First-principles data

We ran HSE06 on neutral V_B in Na₃BS₃ (sodium orthothioborate) (C2/c) (28 atoms/cell) and found that its computed occupied-unoccupied gap is 0.000 eV. When Cd_Sn in Cu₁₀Sn₃ (P6₃/m) (site fraction 1/6) is calculated with HSE06 (remark: doubtful), the DOS near E_F (about ±0.4 eV) is 0.166 states/eV per atom. We ran HISS on In₈Mg (I4/mmm) (remark: doubtful) and found that its DOS near E_F (about ±0.4 eV) is 0.405 states/eV per atom. When the (010) Ba₂Sb₄Sn₂Sr surface (C2/m) (5.3 Å thin film) is calculated with HSE06, the computed minimum direct band gap is 0.504 eV. When Ge substituting for Ga in Ni2GaO4 (I41/amd) (1 in 4) is calculated with LDA, the DOS near E_F (about ±0.4 eV) is 0.603 states/eV per atom, the electron spin polarization in an energy window around E_F is 32.49 %, the net spin magnetisation per cell is 13.16 Bohr magnetons and the max. atomic spin moment m_s is 1.278 Bohr magnetons. We ran r²SCAN on Bi_Ba (site 2 of 2) in nine-layer rhombohedral barium ruthenate (site fraction 1/6) and found that its DOS near E_F (about ±0.4 eV) is 0.530 states/eV per atom. When Au_Pd in CoPdPt₂ (P4/mmm) (site fraction 1/8) is calculated with PBEsol (remark: doubtful), the net spin magnetisation per cell is 23.21 Bohr magnetons. We ran LAK on Mg₂Pd₃Sn₂ (R3m) and found that its DOS near E_F (about ±0.4 eV) is 0.361 states/eV per atom. We ran HISS on a freestanding sheet of S₄SnTe (Pmn2₁) (2 monolayers) and found that its EA is 4.97 eV. We ran r2SCAN+D4+SOC on the (100) AsIn₃P₂ surface (Pmn2₁) (8.4 Å thin film) and found that its EA is 3.88 eV. We ran r2SCAN+rVV10 on the (110) MnSn₄Te₅ surface (I4) (20.7 Å thin film) (remark: not the ground state) and found that its max. atomic spin moment m_s is 4.579 Bohr magnetons. When CsRbH2Cl4 (I422) is calculated with PET-OMat-S (machine-learned potential), the VRH shear modulus G is 5.15 GPa, the aggregate Young's modulus Y (VRH) is 13.33 GPa, the C11 is 17.66 GPa, the C12 is 10.71 GPa, the C13 is 6.37 GPa and the C33 is 16.38 GPa.